## BN [F-43m, #216], defect pair of an O substitutional on N and an O substitutional on N, ground-state structure at each charge state q
DD-r²SCAN results
remark: the pair may not be bound; not checked against measurements
algebraically smallest eigenvalue of P_ij, the elastic dipole tensor, in the +2 charge state with E_F at the valence-band edge (positive if the crystal expands): 2.7 eV
middle principal elastic dipole moment at charge +2, Fermi level at VBM (sign convention: positive expands the crystal): 3.0 eV
largest eigenvalue of the defect force-dipole tensor at charge +2, with the Fermi level at the valence band edge (positive when the defect expands the lattice): 3.7 eV

## *CH2CHC → *CHCHC + *H on Al3Ta(110) (Al-terminated)
rev-vdW-DF2 results
remark: not checked against measurements
reaction energy with each species adsorbed separately: 0.30 eV

## bare TiN(100), reaction HfCpCl3 → Hf(C5H5)Cl2* + Cl* (HfCpCl3 = trichloro(cyclopentadienyl)hafnium), 1.16 nm² cell
r²SCAN+rVV10 results
Bader partial charge on the reacting Ti atom in the transition-state structure: 1.80 e
Bader partial charge on the reacting Hf atom in the transition-state structure: 2.09 e
Bader partial charge on the reacting Cl atom in the transition-state structure: -0.74 e

## SiH2F adsorbate on Si-terminated RhSi(011) with the MnP structure (lattice axes b < a < c)
optB88-vdW//rev-vdW-DF2 results
remark: the same calculation in rev-vdW-DF2 missed its lab check; some starts fell apart, so it may be short-lived
ΔE_f (vs. HF(g), SiH4(g), H2(g)): -2.29 eV

## adsorbate-free CoSi2(111) cut to expose an intact Si-Co-Si sandwich layer, C atom (bonded to 2 H, N and C; one of 4 alike) of intact adsorbed SiH2(NEt2)2, adsorbed at an areal density of 0.91/nm²
r²SCAN ΔSCF on r²SCAN+rVV10 geometries results
remark: its lab check passed, but had no case like this; partly dissociated, with a bond stretched by over 18%; at best metastable, as a reacted form is lower
C 1s core-level binding energy (CLBE, Fermi-level reference, aligned to one measured peak): 285.35 eV

## gas-phase reaction Al(C2H5)2(dmap) → Al(CH3N(CH3)CHCH(CH3)O)(C2H5) + C2H6, dmap: 1-dimethylamino-2-propoxide
transition-state theory on r²SCAN-D4//PBE0-D3(BJ) with Lindemann falloff results
remark: the same calculation in ωB97M-V missed its lab check on main-group rates
log10 of the first-order rate constant in s⁻¹ at 300 °C under 100 Pa of N2: -8.1

## solid Ga(C8H20N3)Cl2 (C8H20N3 has SMILES CN(C)CC[N-]CCN(C)C), molecular crystal, space group P21/c, 4 formula units per primitive cell, an ordered model of a disordered crystal
PBE0-D4//rev-vdW-DF2 results
remark: the same calculation in rev-vdW-DF2 missed its lab check on differences between like compounds
static sublimation energy without vibrational contributions: 93.5 kJ/mol
sublimation enthalpy at 298 K from the static energy with a −2RT correction: 88.6 kJ/mol
D4 London dispersion contribution to the sublimation energy (no vibrations): 93.1 kJ/mol

## rutile TiO2 [P42/mnm], vacancy of Ti, charge 0, spin 1, about C1 symmetry, nucleus: Ti with 6 O at 1.80 to 2.06 Å, 4.04 Å from the atom with the most spin
PBEsol on HSE06 geometries results
remark: the state is in doubt
A_iso(⁴⁷Ti): -0.39 MHz
axial component of the ⁴⁷Ti hyperfine tensor, (A∥ − a_iso)/2: -0.13 MHz
Voronoi spin population of the atom: 0.002 electrons

## C40 TaSi2 [P6222], r2SCAN structure
r²SCAN results
specific Sharvin conductance, (0001) plane: 0.343 ×10¹⁵ S/m²
specific Sharvin conductance, (10-10) plane: 0.363 ×10¹⁵ S/m²
specific Sharvin conductance, (11-20) plane: 0.379 ×10¹⁵ S/m²
specific Sharvin conductance, (10-11) plane: 0.388 ×10¹⁵ S/m²

## 3C-SiC [F-43m, #216], carbon divacancy, 3C polytype, charge +1, spin 1/2, about Cs symmetry, nucleus: Si with 4 C at 1.88 to 1.90 Å, 3.06 Å from the atom with the most spin, mean of 2 alike
HSE results
Voronoi spin population of the atom: 0.007 electrons
local s-channel spin population (PAW-sphere projection): 0.001 electrons
p-projected spin magnetization within the atom's PAW sphere: 0.003 electrons
d-projected spin magnetization within the atom's PAW sphere: 0.001 electrons

## SiPh(OMe)3 adsorbed on bare W(110), molecular adsorbate, areal density 0.67 nm⁻²
rev-vdW-DF2 results
d_min(C_ads-W_surf): 2.20 Å

## hexagonal La2O3 [P-3m1, #164], Zn substitutional on La, net magnetization 1 μB (q = 0), 0 μB (q = -1)
HSE06 + one-dimensional multiphonon theory results
remark: the same atoms are lower as another defect; the host also self-traps holes; from an extrapolated curve; near or past the s-wave limit, so it only shows fast capture; such values missed their lab check badly, and real capture can be far faster
hole capture cross section by direct multiphonon emission at room temperature for the defect in charge state -1: 3.9e-14 cm²
hole capture cross section by direct multiphonon emission at 150 K for the defect in charge state -1: 8.2e-14 cm²
hole capture cross section by direct multiphonon emission at 450 K for the defect in charge state -1: 2.5e-14 cm²
C_p (300 K, direct multiphonon capture, defect charge q = -1 before capture): 3e-07 cm³/s
apparent activation energy E_σ for hole capture at charge -1, from the cross-section near 300 K: -0.03 eV

## amorphous oxide of In and Ga in the atomic ratio 1:1, Ga atom (bonded to 4 O; to 5 O without the defect; 2.29 Å from the defect) at an O vacancy (charge +2; the missing O was bonded to 2 In and 1 Ga; nearest metals In at 2.2 Å, In at 2.2 Å, Ga at 2.3 Å, Ga at 3.5 Å and Ga at 3.5 Å)
r²SCAN results
remark: such values missed their lab check; a learned potential made the glass
⁷¹Ga QCC (C_Q): -16.2 MHz
EFG asymmetry parameter η: 0.26

## a-Al2O3/a-InGaZn4O7 stack, mean line of the regular O atoms inside the amorphous Al2O3 in a stack
HSE06 ΔSCF results
remark: one small model of the interface; includes this model's interface dipole
O 1s peak position (binding energy, amorphous InGaZn4O7 VBM at zero, calibrated to one experimental peak): 528.43 eV

## amorphous In-Ga-Zn-O (In:Ga:Zn = 1:1:2), O atom (bonded to 2 In and 2 Zn; 2.74 Å from the defect) at an O vacancy (charge +2; the missing O was bonded to 3 In and 1 Zn; nearest metals In at 2.1 Å, In at 2.2 Å, Zn at 2.4 Å, In at 2.8 Å and Zn at 3.5 Å)
r²SCAN results
remark: not checked against measurements; a learned potential made the glass; includes a lasting rearrangement of the glass; without the cell's charged background, about 0.2 eV higher per unit of positive charge; with the core hole its sign may differ
initial-state O 1s binding energy relative to the average for oxygen in the defect-free film: 0.28 eV
initial-state O 1s core-level shift (CLS) from the same atom's binding energy in the pristine structure: -0.12 eV

## the reaction CH3CH* → CH3C* + H* on Ru(10-15)
rev-vdW-DF2 results
remark: this method missed its lab check
activation energy from the adsorbed reactant: 0.25 eV